Simulation summary

| Formula | System | Theory | Remark | Stable charge with the Fermi level at the VBM of 4H-SiC [e] | Stable charge with the Fermi level at the CBM of 4H-SiC [e] |
|---|---|---|---|---|---|
| near-interface V_O at the 4H-SiC(11$\bar{2}$0)/SiO$_{2}$ interface | 0.6 Å deep in the a-SiO$_{2}$ layer measured from interface 2, bonded to 1 C and 1 Si | HSE06 | one site in one model; shallow levels aren't counted | 1 | 0.00 |
| near-interface hydrogen interstitial in Al$_{2}$O$_{3}$/4H-SiC(0001) | 4.8 Å into the 4H-SiC from interface 2, the C face, (000-1), of 4H-SiC against Al2O3, bonded to 1 C + 1 Si at charge +1, bonded to 3 Si at charge -1 | HSE06 | one site in one model; shallow levels aren't counted | 1 | -1 |